First-principles data

[LAK on r²SCAN geometries] amorphous In-Ga oxide (In:Ga = 1:5), Ga atom (bonded to 5 O; 3.71 Å from the defect) at interstitial H (charge +1; as a hydroxyl; nearest metals Ga at 2.4 Å, Ga at 2.5 Å, Ga at 2.7 Å, Ga at 2.7 Å and In at 3.5 Å) (remark: such values missed their lab check; a learned potential made the glass; includes a lasting rearrangement of the glass): quadrupole coupling C_Q of ⁷¹Ga = -21.3 MHz